DFT results

Q: What does HSE06 give for CsPbScO4 [P2_1/m, #11]?
A: The theoretical energy band gap is 3.03 eV.